Within r2SCAN ΔSCF on r2SCAN+rVV10 geometries, a surface Hf atom (bonded to 4 O, and to 2 O of the adsorbate; 0.8 Å below the adsorbate-free surface's top heavy atom) beside intact adsorbed CoCp(CO)2 on clean (001)-oriented monoclinic HfO$_{2}$ surface (at a coverage of 0.95/nm²) (remark: its lab check passed, but had no case like this; the surface is metastable, as it has a lower form; a bond of the surface opens; less sure, as electrons probably drifted into a level that the hole pulls down; less sure for a transition metal in a compound) is found to have a Hf 4f7/2 core-level shift with respect to the substrate line of -0.11 eV and a final-state term of ΔE$_{B}$(Hf 4f7/2) relative to the substrate peak of 0.11 eV.